{"formula": "Cs2Au", "sg": "P4_2/mnm, no. 136", "xc": "r2SCAN meta-GGA", "formation energy from the elements [eV per atom]": -0.21}
{"formula": "YRh3", "sg": "P6_3/mmc, no. 194", "xc": "r2SCAN meta-GGA", "formation energy from the elements [eV per atom]": -0.60}
{"formula": "Gd3Be2AlO8", "sg": "P2_1/c, no. 14", "xc": "r2SCAN meta-GGA", "formation energy from the elements [eV per atom]": -3.39}
{"formula": "Ni2ZnSi3", "sg": "P-4m2", "case": "no spin", "xc": "r2SCAN meta-GGA", "formation energy from the elements [eV per atom]": -0.34}
{"formula": "BaLu2S4", "sg": "Cmcm, no. 63", "xc": "r2SCAN meta-GGA", "formation energy from the elements [eV per atom]": -2.40}
{"formula": "CaHf4O9", "sg": "I-4", "xc": "r2SCAN meta-GGA", "formation energy from the elements [eV per atom]": -3.72}
{"formula": "CuInPb2", "sg": "P4/nmm, no. 129", "xc": "r2SCAN meta-GGA", "formation energy from the elements [eV per atom]": 0.06}
{"formula": "KCaSF", "sg": "Pnma, no. 62", "xc": "r2SCAN meta-GGA", "formation energy from the elements [eV per atom]": -2.60}
{"formula": "CaCuI", "sg": "P-3m1, no. 164", "xc": "r2SCAN meta-GGA", "formation energy from the elements [eV per atom]": -0.88}
{"formula": "TaW2N3", "sg": "P3_121, no. 152", "xc": "r2SCAN meta-GGA", "formation energy from the elements [eV per atom]": -0.65}
{"formula": "CuGeSiO5", "sg": "P2_1/m, no. 11", "xc": "r2SCAN+U+rVV10", "formation energy from the elements [eV per atom]": -2.02}
{"formula": "sigma-Ni2P2O7", "sg": "P21/c", "xc": "r2SCAN+U", "formation energy from the elements [eV per atom]": -2.10}
{"formula": "BaZnSi", "sg": "P-6m2, no. 187", "xc": "r2SCAN meta-GGA", "formation energy from the elements [eV per atom]": -0.47}
{"formula": "BC9N2", "sg": "Pm, no. 6", "xc": "r2SCAN+rVV10", "formation energy from the elements [eV per atom]": -0.11}
{"formula": "Lu5Co6Ni5", "sg": "R-3m", "xc": "r2SCAN meta-GGA", "formation energy from the elements [eV per atom]": -0.31}
{"formula": "Ca3MgS4", "sg": "Cmmm, no. 65", "xc": "r2SCAN meta-GGA", "formation energy from the elements [eV per atom]": -2.23}
{"formula": "WMo2Ni3Pd3", "sg": "Pbcm", "xc": "r2SCAN meta-GGA", "formation energy from the elements [eV per atom]": -0.02}
{"formula": "SrLaAlGeO6", "sg": "R3, no. 146", "xc": "SCAN", "formation energy from the elements [eV per atom]": -3.07}
{"formula": "Mg8ScZr7N16", "sg": "P-42m", "xc": "r2SCAN meta-GGA", "formation energy from the elements [eV per atom]": -1.56}
{"formula": "Li2Mg12ScInS16", "sg": "P4/mmm, no. 123", "xc": "r2SCAN meta-GGA", "formation energy from the elements [eV per atom]": -1.64}
{"formula": "Y2NF3", "sg": "I-42d, no. 122", "xc": "r2SCAN+rVV10", "formation energy from the elements [eV per atom]": -3.64}
{"formula": "CsMg4Ga4AlTe12", "sg": "P1, no. 1", "xc": "r2SCAN meta-GGA", "formation energy from the elements [eV per atom]": -0.76}
{"formula": "diboron tetrafluoride (B2F4)", "sg": "P2_1/c, no. 14", "xc": "r2SCAN+rVV10", "formation energy from the elements [eV per atom]": -2.54}
{"formula": "TiSi2N4", "sg": "P2_1/m, no. 11", "xc": "r2SCAN meta-GGA", "formation energy from the elements [eV per atom]": -1.30}